Computed values

formula	space group	method	remark	result
W2SiP	P4mm	HSE06	-	elastic constant C13 141.9 GPa; elastic constant C33 510.5 GPa; elastic constant C44 193.9 GPa; Poisson's ratio (Hill average) 0.205; longitudinal speed of sound in a polycrystal 6.359 km/s; transverse speed of sound in a polycrystal 3.872 km/s
Hf2MoIn	P4/mmm	PBEsol	-	elastic constant C13 104.5 GPa; elastic constant C33 156.1 GPa; elastic constant C44 69.86 GPa; Drude plasma energy (mean over directions) 4.102 eV; Drude plasma energy (in the basal plane) 4.274 eV; Drude plasma energy (along c) 3.732 eV
Ca2TlIO6	R3	PBEsol	-	elastic constant C13 54.92 GPa; elastic constant C33 105.3 GPa; elastic constant C44 28.67 GPa; Poisson's ratio (Hill average) 0.332; longitudinal speed of sound in a polycrystal 4.665 km/s; transverse speed of sound in a polycrystal 2.339 km/s
BaMgAg2	R-3m	AM05	-	elastic constant C13 19.71 GPa; elastic constant C33 52.56 GPa; elastic constant C44 16.03 GPa; Poisson's ratio (Hill average) 0.277; longitudinal speed of sound in a polycrystal 3.371 km/s; transverse speed of sound in a polycrystal 1.872 km/s
Hf2CGe	R3m	PBEsol	-	elastic constant C13 104.4 GPa; elastic constant C33 291.7 GPa; elastic constant C44 109.8 GPa; Drude plasma energy (mean over directions) 5.271 eV; Drude plasma energy (in the basal plane) 5.791 eV; Drude plasma energy (along c) 4.036 eV
Mg2ScSn	P4/mmm	HISS	-	elastic constant C13 27.12 GPa; elastic constant C33 113.3 GPa; elastic constant C44 54.15 GPa; Poisson's ratio (Hill average) 0.188; longitudinal speed of sound in a polycrystal 5.578 km/s; transverse speed of sound in a polycrystal 3.457 km/s
MgCd2HgSe4	I-42m	PBEsol	-	elastic constant C13 44.85 GPa; elastic constant C33 62.54 GPa; elastic constant C44 21.86 GPa; Poisson's ratio (Hill average) 0.365; longitudinal speed of sound in a polycrystal 3.504 km/s; transverse speed of sound in a polycrystal 1.615 km/s
AgCuZn2	I-4m2	PBEsol	-	elastic constant C13 97.30 GPa; elastic constant C33 161.7 GPa; elastic constant C44 56.83 GPa; Drude plasma energy (mean over directions) 8.508 eV; Drude plasma energy (in the basal plane) 9.250 eV; resistivity times mean free path, ρλ (mean over directions) 8.881 10⁻¹⁶ Ω m²
lithium thioindate (LiInS2)	P3m1	AM05	-	elastic constant C13 21.02 GPa; elastic constant C33 77.85 GPa; elastic constant C44 3.90 GPa; Poisson's ratio (Hill average) 0.367
Ag2ZnGa	I-4m2	PBEsol	-	elastic constant C13 86.51 GPa; elastic constant C33 136.3 GPa; elastic constant C44 29.93 GPa; Drude plasma energy (mean over directions) 7.049 eV; Drude plasma energy (in the basal plane) 7.827 eV; Drude plasma energy (along c) 5.153 eV
WPt2Cu	P4/mmm	LDA	-	elastic constant C13 229.0 GPa; elastic constant C33 360.3 GPa; elastic constant C44 161.8 GPa; Poisson's ratio (Hill average) 0.304; longitudinal speed of sound in a polycrystal 4.854 km/s; transverse speed of sound in a polycrystal 2.576 km/s
CsScTe2	P63/mmc	PBEsol	-	elastic constant C13 20.74 GPa; elastic constant C33 64.28 GPa; elastic constant C44 21.38 GPa; Poisson's ratio (Hill average) 0.258; longitudinal speed of sound in a polycrystal 3.296 km/s; transverse speed of sound in a polycrystal 1.883 km/s
Sr2PbS3	P-3m1	PBEsol	-	elastic constant C13 40.75 GPa; elastic constant C33 87.43 GPa; elastic constant C44 45.14 GPa; Poisson's ratio (Hill average) 0.253; longitudinal speed of sound in a polycrystal 4.446 km/s; transverse speed of sound in a polycrystal 2.557 km/s
RbBeSb	P-6m2	HSE06	-	elastic constant C13 5.19 GPa; elastic constant C33 50.53 GPa; elastic constant C44 13.50 GPa; Poisson's ratio (Hill average) 0.204; longitudinal speed of sound in a polycrystal 3.948 km/s; transverse speed of sound in a polycrystal 2.408 km/s
Mn5Al2	R-3m	PBEsol	doubtful	elastic constant C13 135.8 GPa; elastic constant C33 383.5 GPa; elastic constant C44 82.27 GPa; largest spin moment on one atom 2.195 μB; Poisson's ratio (Hill average) 0.292; longitudinal speed of sound in a polycrystal 6.872 km/s
NaAgC2	P4/mmm	PBEsol	-	elastic constant C13 3.92 GPa; elastic constant C33 401.6 GPa; elastic constant C44 3.23 GPa; Poisson's ratio (Hill average) 0.289